DFT results

formula	space group	case	functional	remark	result
Lu<sub>2</sub>MoO<sub>6</sub>	C2/c, No. 15	electron carriers	r2SCAN with spin–orbit coupling	The electrons are so heavy that they may hop rather than move in bands, which the calculation assumes	thermoelectric power (TEP) at 600 K with doping of 1e+18 per cubic centimetre -750 μV/K; thermoelectric power (TEP) at 600 K with doping of 1e+19 per cubic centimetre -552 μV/K; thermoelectric power (TEP) at 600 K with doping of 1e+20 per cubic centimetre -353 μV/K; thermoelectric power (TEP) at 600 K with doping of 1e+21 per cubic centimetre -155 μV/K
LiY<sub>3</sub>Si<sub>2</sub>O<sub>8</sub>F<sub>2</sub>	C2/c, No. 15	electron carriers	HSE06 with spin–orbit coupling	-	thermoelectric power (TEP) at 600 K with doping of 1e+18 per cubic centimetre -547 μV/K; thermoelectric power (TEP) at 600 K with doping of 1e+19 per cubic centimetre -350 μV/K; thermoelectric power (TEP) at 600 K with doping of 1e+20 per cubic centimetre -167 μV/K; thermoelectric power (TEP) at 600 K with doping of 1e+21 per cubic centimetre -52 μV/K
ferroelectric LiTaO<sub>3</sub>	R3c, No. 161	p-type carriers	r2SCAN with spin–orbit coupling	-	thermoelectric power (TEP) at 600 K with doping of 1e+18 per cubic centimetre 851 μV/K; thermoelectric power (TEP) at 600 K with doping of 1e+19 per cubic centimetre 652 μV/K; thermoelectric power (TEP) at 600 K with doping of 1e+20 per cubic centimetre 455 μV/K; thermoelectric power (TEP) at 600 K with doping of 1e+21 per cubic centimetre 262 μV/K
wurtzite InN	P63mc	electrons	r2SCAN with spin–orbit coupling	The undoped crystal's own electrons and holes change the coefficient by 10 μV/K or more up to 10¹⁸ per cm³ at 600 K and up to 10¹⁹ at 900 K, and the second set's often at heavier doping and lower temperature too. Those values hang on the gap, and on giving electrons and holes the same relaxation time. r2SCAN usually makes a gap too narrow. HSE06 gives these bands a gap of 0.68 eV	thermoelectric power (TEP) at 600 K with doping of 1e+18 per cubic centimetre -92 μV/K; thermoelectric power (TEP) at 600 K with doping of 1e+19 per cubic centimetre -79 μV/K
Li<sub>5</sub>GaS<sub>4</sub>	P2<sub>1</sub>/m, No. 11	p-type carriers	HSE06 with spin–orbit coupling	-	thermoelectric power (TEP) at 600 K with doping of 1e+18 per cubic centimetre 611 μV/K; thermoelectric power (TEP) at 600 K with doping of 1e+19 per cubic centimetre 413 μV/K; thermoelectric power (TEP) at 600 K with doping of 1e+20 per cubic centimetre 223 μV/K; thermoelectric power (TEP) at 600 K with doping of 1e+21 per cubic centimetre 92 μV/K
Sr6Y2Ga4O15	C2	holes	HSE06 with spin–orbit coupling	The holes are so heavy that they may hop rather than move in bands, which the calculation assumes	thermoelectric power (TEP) at 600 K with doping of 1e+18 per cubic centimetre 824 μV/K; thermoelectric power (TEP) at 600 K with doping of 1e+19 per cubic centimetre 626 μV/K; thermoelectric power (TEP) at 600 K with doping of 1e+20 per cubic centimetre 428 μV/K; thermoelectric power (TEP) at 600 K with doping of 1e+21 per cubic centimetre 233 μV/K
La<sub>3</sub>YZr<sub>4</sub>O<sub>14</sub>	R-3m, No. 166	p-type carriers	r2SCAN with spin–orbit coupling	-	thermoelectric power (TEP) at 600 K with doping of 1e+18 per cubic centimetre 789 μV/K; thermoelectric power (TEP) at 600 K with doping of 1e+19 per cubic centimetre 591 μV/K; thermoelectric power (TEP) at 600 K with doping of 1e+20 per cubic centimetre 393 μV/K; thermoelectric power (TEP) at 600 K with doping of 1e+21 per cubic centimetre 197 μV/K
Ag2TiF6	P-31m	electrons	r2SCAN with spin–orbit coupling	The electrons are so heavy that they may hop rather than move in bands, which the calculation assumes	thermoelectric power (TEP) at 600 K with doping of 1e+18 per cubic centimetre -876 μV/K; thermoelectric power (TEP) at 600 K with doping of 1e+19 per cubic centimetre -678 μV/K; thermoelectric power (TEP) at 600 K with doping of 1e+20 per cubic centimetre -480 μV/K; thermoelectric power (TEP) at 600 K with doping of 1e+21 per cubic centimetre -280 μV/K
C<sub>20</sub>H<sub>12</sub>FeN<sub>8</sub>Pd	P-1, No. 2	p-type carriers	r2SCAN with spin–orbit coupling	-	thermoelectric power (TEP) at 600 K with doping of 1e+18 per cubic centimetre 754 μV/K; thermoelectric power (TEP) at 600 K with doping of 1e+19 per cubic centimetre 556 μV/K; thermoelectric power (TEP) at 600 K with doping of 1e+20 per cubic centimetre 359 μV/K; thermoelectric power (TEP) at 600 K with doping of 1e+21 per cubic centimetre 169 μV/K
YZnAsO	P4/nmm	holes	HSE06 with spin–orbit coupling	-	thermoelectric power (TEP) at 600 K with doping of 1e+18 per cubic centimetre 665 μV/K; thermoelectric power (TEP) at 600 K with doping of 1e+19 per cubic centimetre 467 μV/K; thermoelectric power (TEP) at 600 K with doping of 1e+20 per cubic centimetre 276 μV/K; thermoelectric power (TEP) at 600 K with doping of 1e+21 per cubic centimetre 102 μV/K
wurtzite AlN	P63mc	holes	HSE06 with spin–orbit coupling	-	thermoelectric power (TEP) at 600 K with doping of 1e+18 per cubic centimetre 647 μV/K; thermoelectric power (TEP) at 600 K with doping of 1e+19 per cubic centimetre 449 μV/K; thermoelectric power (TEP) at 600 K with doping of 1e+20 per cubic centimetre 258 μV/K; thermoelectric power (TEP) at 600 K with doping of 1e+21 per cubic centimetre 121 μV/K
NaSi	C2/c, No. 15	electron carriers	r2SCAN with spin–orbit coupling	-	thermoelectric power (TEP) at 600 K with doping of 1e+18 per cubic centimetre -654 μV/K; thermoelectric power (TEP) at 600 K with doping of 1e+19 per cubic centimetre -458 μV/K; thermoelectric power (TEP) at 600 K with doping of 1e+20 per cubic centimetre -270 μV/K; thermoelectric power (TEP) at 600 K with doping of 1e+21 per cubic centimetre -111 μV/K